DFT results

| compound | symmetry | observed | theory | result |
|---|---|---|---|---|
| GaCrTa | Imma, #74 | - | r²SCAN | electron occupation of the 5d subshell per tantalum atom 4.0; barycentre of the filled part of the Ta 5d band referenced to the Fermi energy -1.95 eV; electron occupation of the 3d subshell per chromium atom 5.1; barycentre of the filled part of the Cr 3d band referenced to the Fermi energy -2.15 eV; electron occupation of the 4s subshell per gallium atom 1.0; barycentre of the filled part of the Ga 4s band referenced to the Fermi energy -7.65 eV |
| IrVB₃ | Cmcm, #63 | - | r²SCAN | cell volume per atom 8.8 A^3/atom |
| Al₄GaAg₅Ba₂ | Amm2, #38 | - | r²SCAN | electron occupation of the 5p subshell per barium atom 6.0; barycentre of the filled part of the Ba 5p band referenced to the Fermi energy -13.97 eV; electron occupation of the 4d subshell per silver atom 9.8; barycentre of the filled part of the Ag 4d band referenced to the Fermi energy -5.40 eV; electron occupation of the 4s subshell per gallium atom 1.2; barycentre of the filled part of the Ga 4s band referenced to the Fermi energy -6.44 eV |
| columbite-type V₂MgO₆ | Pbcn, #60 | - | r²SCAN | V_zz(Mg) 0.60 ×10²¹ V/m²; Mg quadrupolar asymmetry parameter η_Q 0.10; Mg quadrupolar coupling constant C_Q (absolute value) 2.89 MHz; highest Mg NQR frequency 0.866 MHz; V_zz(V) 4.51 ×10²¹ V/m²; V quadrupolar asymmetry parameter η_Q 0.41 |
| C₅H₇Br₂ClN₂O | P2₁/c, #14 | - | r2SCAN+rVV10 | electron occupation of the 2p subshell per nitrogen atom 3.6; normalized first moment of the occupied N 2p projected density of states about the VBM -6.34 eV; electron occupation of the 4p subshell per bromine atom 5.0; normalized first moment of the occupied Br 4p projected density of states about the VBM -2.75 eV; electron occupation of the 3p subshell per chlorine atom 5.7; normalized first moment of the occupied Cl 3p projected density of states about the VBM -1.48 eV |
| IrNiCrMo | Pmmm, #47 | - | r²SCAN | electron occupation of the 5d subshell per iridium atom 7.9; barycentre of the filled part of the Ir 5d band referenced to the Fermi energy -3.72 eV |
| Ta2Cr3Ga | R-3m | - | r²SCAN | plasma frequency ω_p 4.31 eV; √⟨v_F²⟩ 4.10 ×10⁵ m/s; λ × ρ_0 11.3 ×10⁻¹⁶ Ω m²; plasma frequency along the direction where it is lowest 4.24 eV; highest plasma frequency ω_p in any direction 4.35 eV; product of bulk resistivity and mean free path (ρ_0λ) along the optimal axis 10.8 ×10⁻¹⁶ Ω m² |
| Mg₄P₆N₁₂S | I-43m, #217 | - | r²SCAN | m*_DOS (electrons) 0.49 mₑ; effective density of states in the conduction band at 300 K 8.6e+18 per cm³; energy separation between the two lowest conduction bands 0.53 eV; effective mass of holes 6.0 mₑ; density-of-states mass m_d* for holes 17 mₑ; 300 K effective density of valence-band states N_V 1.7e+21 per cm³ |
| VCu₃SeS₃ | R3m, #160 | - | r2SCAN shifted to the HSE06 gap | n_⊥c (λ = 589 nm) 3.12; real part of the refractive index for E ∥ c at 589 nm 3.18 |
| Zr₅Sc₁₂Y | C2/m, #12 | - | r²SCAN | cell volume per atom 24.9 A^3/atom |
| AuCs₄BrF₂ | I4/mmm, #139 | - | HSE | calculated band gap 3.54 eV |
| RhNi₃Ge₂ | Pmc2₁, #26 | - | r²SCAN | cell volume per atom 12.3 A^3/atom |
| BaB₆ | Pm-3m, #221 | Young's modulus 385.4 GPa (293 K), density 4.32 g/cm³ | r²SCAN | modulus of rigidity 139 GPa; Young's modulus 319 GPa; Poisson coefficient 0.15; density ρ 4.32 g cm⁻³; modulus of hydrostatic compression 150 GPa; universal anisotropy index A^U 0.28 |
| Cu₃PdBa₂ | Fmmm, #69 | - | r²SCAN | real part of the dielectric constant at a wavelength of 633 nm 0.89; imaginary permittivity ε″ at 633 nm 12 |
| MoP₃O₉ | Cc, #9 | - | r2SCAN+U | modulus of rigidity 36.2 GPa; Young's modulus 87.5 GPa; Poisson coefficient 0.21; density ρ 3.24 g cm⁻³; modulus of hydrostatic compression 49.5 GPa; universal anisotropy index A^U 0.70 |
| CuTlLi₂Cl₄ | Cmcm, #63 | - | r²SCAN | effective mass of holes in the b direction 0.91 mₑ; m_h* along a 1.6 mₑ; effective mass of holes in the c direction 3.6 mₑ |